Simulation summary

At the DFT-r2SCAN level, CuTaF6 (R-3) shows a highest longitudinal-optic (LO) polar mode frequency of 618 cm^-1.
According to r2SCAN and r2SCAN+rVV10, Ba4TeSeS2 (P2/m, No. 10) has a highest longitudinal-optic (LO) polar mode frequency of 231 cm^-1.
At the r2SCAN and HSE06 level, ZnAg2SrF8 (P-1, No. 2) shows a highest longitudinal-optic (LO) polar mode frequency of 519 cm^-1.
At the DFT-r2SCAN level, SnAlCuS4 (Imma, No. 74) shows a highest longitudinal-optic (LO) polar mode frequency of 419 cm^-1.
At the DFT-r2SCAN level, PrBS3 (Pna21, No. 33) shows a highest longitudinal-optic (LO) polar mode frequency of 891 cm^-1.
According to DFT-r2SCAN, Ba3MoO6 (P21/c) has a highest longitudinal-optic (LO) polar mode frequency of 668 cm^-1.
At the r2SCAN and r2SCAN+rVV10 level, TaS4 (C2/c, No. 15) shows a highest longitudinal-optic (LO) polar mode frequency of 525 cm^-1.
At the DFT-r2SCAN level, calcium amide (P21/c, No. 14) shows a highest longitudinal-optic (LO) polar mode frequency of 3485 cm^-1.